Simulation summary

GGA-PBEsol predicts that Zr diffusion along the Σ9 (221)[1-10] symmetric tilt grain boundary in fcc Cu (remark: the same calculation in r2SCAN missed its lab check) has a migration energy of the Zr–vacancy pair on Cu sites along [1-10] of 0.99 eV and a Zr interstitial/interstitialcy migration energy, [11-4] direction of 1.13 eV.